Simulation summary

1. Co₄Fe₃Ge (P4/mmm), 2 GPa: PBEsol (remark: without LO-TO splitting) maximum zone-center phonon frequency (no LO-TO splitting) 308 1/cm
2. LuCo2Ge2 (I4/mmm): PBEsol density of states N(E) averaged over approximately E_F ± 0.2 eV 0.592 states/eV per atom
3. NiAs-type baria, -2.4% [11̄00] uniaxial strain: PBEsol computed band-gap energy 2.42 eV [experimental value: unstrained BaO (rocksalt, Fm-3m): band gap = 4.0 eV]
4. CoGaRuTi (F4̄3m), 2 GPa: SevenNet-0 (machine-learned potential) mean atomic volume 13.3 Å^3/atom
5. rock-salt hafnium(III) nitride, under +5.4% shear between [110] and [001]: HSE06 lowest Γ-point phonon frequency excluding acoustic modes (imaginary reported as negative) 504.2 1/cm
6. AsLa₂NbO₈ (I4̄m2), (100) biaxial strain, ε = -1%: r2SCAN mean atomic volume 15.6 Å^3/atom
7. AsInN₂Ti₄ (P6̄m2), fixed Ti₄AuInN₂ cell: r2SCAN+SOC density of states N(E) averaged over approximately E_F ± 0.2 eV 0.585 states/eV per atom
8. Ca₂LaNbO₆ (C2/m): MGGAC computed direct gap E_g,dir 3.853 eV